* sapphire (Al2O3), Cl(O)-N(O), charge +2: DFT (r2SCAN) (remark: such values missed their lab check, which had only other elements) Al 2p initial-state CLS (binding-energy scale, perfect-crystal reference) of one atom at a distance of 1.9 Å from the defect centre 1.17 eV, Al 2p initial-state CLS (binding-energy scale, perfect-crystal reference) of one atom at a distance of 2.3 Å from the defect centre 0.67 eV, Al 2p initial-state CLS (binding-energy scale, perfect-crystal reference) of one atom at a distance of 2.4 Å from the defect centre 0.77 eV, Al 2p initial-state CLS (binding-energy scale, perfect-crystal reference) of one atom at a distance of 2.6 Å from the defect centre 1.05 eV, Al 2p initial-state CLS (binding-energy scale, perfect-crystal reference) of one atom at a distance of 2.7 Å from the defect centre 0.81 eV, Al 2p initial-state CLS (binding-energy scale, perfect-crystal reference) of one atom at a distance of 2.8 Å from the defect centre 0.97 eV